Simulation summary

| crystal | symmetry | case | theory | remark | result |
|---|---|---|---|---|---|
| wurtzite GaN | P63mc | In on Ga's site next to interstitial F, charge 0, spin 1/2, about C1 symmetry, nucleus: N with 4 Ga at 1.93 to 1.95 Å, 2.77 Å from the atom with the most spin | PBEsol on HSE06 geometries | this charge is never the stable one | isotropic ¹⁴N hfcc 8.10 MHz; axial part b of the ¹⁴N hyperfine interaction (A∥ = a_iso + 2b) 3.35 MHz; ¹⁴N nuclear quadrupole coupling constant -0.23 MHz; net spin within the atom's Voronoi cell 0.063 electrons |
| amorphous SiO2 bearing OH, in a rearranged configuration | - | recoil ejection of Si from the surface, kick along the outward normal to the Si atom and not to its ligands, which has 4 Si-O bonds to the surface or its ligands and lies 2.57 Å below the highest atom, 1.45 nm² cell at 0 K, one trajectory after a recoil of 29.8 eV, the departing fragment being the kicked atoms with any ligands that hung on them, less any that have broken away | r²SCAN molecular dynamics | a learned potential made the glass | magnetic moment within the departing fragment's atomic spheres at 54.65 fs 0.30 μ_B; magnetic moment within the departing fragment's atomic spheres at 66.2 fs 0.36 μ_B; magnetic moment within the departing fragment's atomic spheres at 78.05 fs 0.27 μ_B; magnetic moment within the departing fragment's atomic spheres at 89.71 fs 0.13 μ_B |
| OH-terminated amorphous Ta2O5 (4.7 OH nm⁻²) | - | Ta atom (in C8H24N4Ta; bonded to 4 N, and to 2 O of the surface) of the adsorbed product of the step O-H* + Ta(NMe2)5 → O-Ta(NMe2)4* + HNMe2, coverage 0.79 per nm² | PBEsol ΔSCF on r²SCAN+rVV10 geometries | its lab check passed, but had no case like this; one small patch, and a learned potential made the glass; the surface is metastable, as it has a lower form; its calibration, in a metal, may not carry over; the product may have lower forms; less sure for a transition metal in a compound | Ta 4f7/2 core-level binding energy (CLBE, from the surface's pre-adsorption vacuum level, aligned to one measured peak) 28.82 eV |
| monoclinic Ga2O3 | - | Os(Ga) center, charge +1, spin 1, on the Ga site with 6 O at a mean 2.00 Å, about Cs symmetry, nucleus: Ga with 6 O at 1.92 to 2.09 Å, 3.11 Å from the atom with the most spin, mean of 2 alike | HSE06 hybrid DFT | the isotropic part lacks core polarization | smallest-magnitude principal value of the ⁶⁹Ga hyperfine tensor -12.6 MHz; intermediate-magnitude principal value of the ⁶⁹Ga hyperfine tensor -13.8 MHz; ⁶⁹Ga principal hyperfine coupling constant (largest in magnitude) -14.1 MHz |
| Al substituting for Si at the Σ3 (112)[1-10] symmetric tilt grain boundary in fluorite CoSi2 | - | 0.96 solute atoms per nm² | GGA-PBEsol | not checked against measurements | segregation energy relative to the equivalent site in bulk CoSi2 (negative if bound), most stable site -0.49 eV |
| In-Ga-O in the amorphous phase (In:Ga at. ratio 3:1) | - | O atom (bonded to 4 In; to 3 In and 1 Ga without the defect; 3.28 Å from the defect) at interstitial H (charge -1; as H on metal; nearest metals In at 1.7 Å, In at 2.1 Å, In at 2.9 Å, Ga at 3.0 Å and In at 3.6 Å) | r2SCAN meta-GGA | not checked against measurements; a learned potential made the glass; usually not the lowest form at this charge; includes a lasting rearrangement of the glass; without the cell's charged background, about 0.2 eV higher per unit of positive charge; with the core hole its sign may differ | initial-state O 1s core-level binding energy shift relative to the O average in the defect-free film -0.07 eV; initial-state chemical shift of the O 1s XPS binding energy from the same atom's defect-free value -0.05 eV |
| Si dangling bond (backed by three C) with Sb in place of the Si near the interface of nitrided SiO2 on the polar faces of 4H-SiC | - | 0.7 Å into the 4H-SiC from interface 1, the Si face, (0001), of 4H-SiC against nitrided SiO2 | r2SCAN meta-GGA | one site in one model; shallow levels aren't counted | stable charge state across the 4H-SiC band gap 0.00 e |
| amorphous Ga-Zn oxide (Ga:Zn = 1:1) | - | Zn atom (bonded to 4 O; 3.55 Å from the defect) at an O vacancy (charge +2; the missing O was bonded to 3 Ga; nearest metals Ga at 1.8 Å, Ga at 1.8 Å, Ga at 2.3 Å, Zn at 3.3 Å and Zn at 3.4 Å) | LAK on r²SCAN geometries | such values missed their lab check; a learned potential made the glass; includes a lasting rearrangement of the glass | nuclear quadrupole coupling constant C_Q of ⁶⁷Zn 21.7 MHz |